First-principles data

OH/H2O-terminated GaN(0001) (3:1, one ligand on every top Ga) after HF adsorption at 5.7 nm⁻², reaction HF(g) → HF(surface, split or whole), 1.05 nm² surface cell | rev-vdW-DF2//r2SCAN+rVV10 (remark: not checked against measurements; a rebuilt layer, which a real surface needn't reach; the polar slab has an unscreened field; the starting surface has a lower form) | mean reaction energy (from zero up to this coverage): -1.14 eV | mean reaction energy (from 3.8 per nm² up to this coverage): -0.81 eV
iridium (100) surface, bare before adsorption, with 6.8 × 10¹⁴ N atoms/cm² adsorbed, reaction N(g) → N(surface), 1.18 nm² surface cell | RPBE//r2SCAN+rVV10 (remark: r2SCAN+rVV10 missed its lab check) | mean reaction energy (from zero up to this coverage): -4.86 eV
rhodium (100) surface, bare before adsorption, with 10.5 × 10¹⁴ Cl atoms/cm² adsorbed, reaction HCl(g) → Cl(surface) + 1/2 H2(g), 1.15 nm² surface cell | r2SCAN+rVV10 (remark: this method missed its lab check; its electronic state is in doubt; r2SCAN+rVV10's magnetism here may be an artefact) | mean reaction energy (from zero up to this coverage): -1.08 eV
F/c-TaN(100) (cubic phase) with 20.8 F atoms nm⁻² adsorbed on the originally clean surface, reaction F(g) → F(surface), 0.77 nm² surface cell | rev-vdW-DF2//r2SCAN+rVV10 (remark: not checked against measurements; a rebuilt layer, which a real surface needn't reach; r2SCAN+rVV10's magnetism here may be an artefact; the slab may be too thin; the starting surface has a lower form) | mean reaction energy (from zero up to this coverage): -5.48 eV
4H-SiC(000-1):H (1 ML H on the top C layer) after substitution of 1.0 H nm⁻² by Cl, reaction H(surface) + 1/2 Cl2(g) → Cl(surface) + 1/2 H2(g), 0.98 nm² surface cell | HSE06//r2SCAN+rVV10 (remark: r2SCAN+rVV10 missed its lab check on metals; on the hexagonally stacked one of this polytype's two terraces) | mean reaction energy (from zero up to this coverage): -0.04 eV
initially clean monoclinic WO3(001) with 2.8 O per nm² each replaced by 2 Br, reaction O(surface) + 2 HBr(g) → 2 Br(surface) + H2O(g), 1.08 nm² surface cell | HSE06//r2SCAN+rVV10 (remark: not checked against measurements) | mean reaction energy (from zero up to this coverage): -0.18 eV | mean reaction energy (from 1.8 per nm² up to this coverage): -0.18 eV
tetragonal SrTiO3(001) surface with TiO2 termination, bare to begin with, plus 7.4 adsorbed HCl per nm², reaction HCl(g) → HCl(surface, split or whole), 1.21 nm² surface cell | r2SCAN+rVV10 (remark: not checked against measurements; a rebuilt layer, which a real surface needn't reach) | mean reaction energy (from zero up to this coverage): -1.55 eV | mean reaction energy (from 5.0 per nm² up to this coverage): -1.15 eV
OH-covered Si(111), one OH per surface Si, after OH→F exchange of 7.8 groups per nm², reaction OH(surface) + HF(g) → F(surface) + H2O(g), 1.15 nm² surface cell | RPBE//r2SCAN+rVV10 (remark: r2SCAN+rVV10 missed its lab check on metals) | mean reaction energy (from zero up to this coverage): -0.35 eV | mean reaction energy (from 5.2 per nm² up to this coverage): -0.32 eV
TiN(100) + 11.2 S/nm² (adsorbed on the bare surface), reaction S(g) → S(surface), 0.71 nm² surface cell | r2SCAN+rVV10 (remark: not checked against measurements; a rebuilt layer, which a real surface needn't reach) | mean reaction energy (from zero up to this coverage): -3.67 eV
initially bare ZrN(100), after adsorbing 9.5 I per nm², reaction 1/2 I2(g) → I(surface), 0.84 nm² cell | r2SCAN+rVV10 (remark: not checked against measurements) | mean reaction energy (from zero up to this coverage): -1.54 eV | mean reaction energy (from 7.2 per nm² up to this coverage): 0.11 eV
restructured α-cristobalite-phase SiO2(101) with NH2 present, after adsorbing 0.6 HF per square nanometre, reaction HF(g) → HF(surface, split or whole), 1.63 nm² surface cell | rev-vdW-DF2//r2SCAN+rVV10 (remark: not checked against measurements; the surface is metastable, as it has a lower form) | mean reaction energy (from zero up to this coverage): -1.08 eV
niobium (110) surface, bare before adsorption, with 9.8 × 10¹⁴ Br atoms/cm² adsorbed, reaction Br(g) → Br(surface), 0.92 nm² surface cell | RPBE//r2SCAN+rVV10 (remark: r2SCAN+rVV10 missed its lab check) | mean reaction energy (from zero up to this coverage): -3.06 eV